1. orthorhombic ordered Si0.5Ge0.5 (space group Pmma), (001) face, hydrogen-terminated film, 11.2 Å thick: GGA-PBE IP 4.82 eV
2. TiO2-II (space group Pbcn), (100) surface, 9.1 Å film: HSE06 IP 8.84 eV; vs experiment: TiO2 (anatase, I41/amd): ionisation energy 7.3 eV (valence band maximum relative to vacuum)
3. orthorhombic CsCNO (space group Pnma), (100) face, 11.7 Å thin film: GGA-PBEsol IP 5.83 eV
4. rhombohedral AlLaH6 (space group R-3m), (11-20) face, 12.9 Å thin film: r²SCAN IP 5.65 eV
5. AlAs, film with its surfaces parallel to the (110) planes, t ≈ 14 Å, outermost As atoms replaced with Sb: r2SCAN+D3(BJ) IP 4.96 eV
6. rhombohedral Bi2Te3 (space group R-3m), two-dimensional (2D) nanosheet, 1-layer: PBEsol+D3(BJ) IP 5.24 eV; vs experiment: Bi2Te3 (R-3m): ionisation energy 5.3 eV (photoemission threshold)
7. Sr2FeH6 (space group Fm-3m), (111) surface, 12.9 Å film: GGA-PBE (remark: doubtful) IP 2.39 eV
8. high-temperature clinoenstatite (MgSiO3) (space group C2/c), (001) surface, 9.9 Å film: HSE06@PBE IP 7.55 eV
9. monoclinic BiSb3Te6 (space group Cm), two-dimensional (2D) nanosheet, 3 ML: PBE+D3 (remark: doubtful) IP 4.65 eV
10. monoclinic Co2SbAsSe2 (space group P21), (001) face, 17.4 Å thin film: GGA-PBEsol IP 4.80 eV
11. orthorhombic ordered Sn0.5Si0.5O2 (space group Pmn21), (100) face, 7.4 Å thin film: GGA-PBEsol IP 6.48 eV
12. orthorhombic Cd3S2Se (space group Imm2), (010) face, 12.6 Å thin film: TPSS IP 5.79 eV